Calculated properties

compound	space group	method	mean atomic volume [A^3/atom]
BaPb4Te4S	Immm, No. 71	DFT-r2SCAN	34.7